DFT results

Ba$_4$Sn$_2$O (P2$_1$/m) was studied in r²SCAN, where its E$_f$ equals -1.31 eV/atom.

Within r²SCAN0, Ba$_{11}$Sr$_4$MgO$_{16}$ (I4/mmm) is found to have an E$_f$ of -2.72 eV/atom.

Within HSE06+D3, ordered Hf$_{0.5}$Zr$_{0.5}$S$_3$ (Pm) is found to have an E$_f$ of -1.42 eV/atom.

Ga$_2$Se$_5$ (C2/m) was studied in r²SCAN+D4, where its E$_f$ equals -0.46 eV/atom.

Within r²SCAN, PtHf12Sn3O32 (C2) is found to have an E$_f$ of -3.20 eV/atom.

Within r²SCAN, Na$_2$ZrS$_3$ (C2/m) is found to have an E$_f$ of -1.72 eV/atom.

Within r²SCAN, zirconium dodecaboride (ZrB$_{12}$) (Fm-3m) is found to have an E$_f$ of -0.23 eV/atom.

Li$_6$PbBi (P4/mmm) was studied in r²SCAN+rVV10, where its E$_f$ equals -0.49 eV/atom.

Within r²SCAN, Ta$_2$NiRh$_5$ (Pbam) is found to have an E$_f$ of -0.60 eV/atom.

MgAg$_2$In (Fm-3m) was studied in r²SCAN, where its E$_f$ equals -0.16 eV/atom.

Within r²SCAN, Cu$_2$SiSeS$_2$ (Cmc2$_1$) is found to have an E$_f$ of -0.48 eV/atom.

Li$_3$Al$_2$ (R-3m) was studied in r²SCAN, where its E$_f$ equals -0.19 eV/atom.

ordered ZnSn$_{0.5}$Si$_{0.5}$As$_2$ (I-4) was studied in HSEsol, where its E$_f$ equals -0.26 eV/atom.

Ti7NbC8 (Fm-3m) was studied in r²SCAN, where its E$_f$ equals -0.96 eV/atom.

Within r²SCAN+rVV10, Zr$_8$In (Cmcm) is found to have an E$_f$ of -0.07 eV/atom.

MgSbF5 (C2/c) was studied in r²SCAN+rVV10, where its E$_f$ equals -3.02 eV/atom.